First-principles data

With r²SCAN, we obtain for Y3Mg3Ir2Ga (P-62m) an unscreened plasma energy of the conduction electrons of 3.42 eV, a lowest principal unscreened plasma frequency of 2.71 eV, a lowest plasmon energy of 13.42 eV, a negative of the ratio of the real to the imaginary part of the permittivity at 633 nm of 0.20, a solar-weighted absorptance of an optically thick sample of 39 % and a T_vis of a 10 nm film of 21 %.